Computed values

Task: estimate the hybrid DFT (HSE06) result for an undercoordinated Ge site (one dangling bond, three bonds to Ge) near the interface of a nitrided GeO2 film with its Ge(001) substrate (0.9 Å into the Ge from interface 1) (remark: one site in one model; this method failed its lab check on Si and SiC).
Answer: E(0/-1) − E_V, with E_V of Ge 0.01 eV, E_c − E(0/-1), Ge 0.66 eV, E(0/-1) − E_V, with E_V of amorphous GeO2 3.51 eV and energy from the 0/-1 transition level up to the amorphous GeO2 CBM 1.68 eV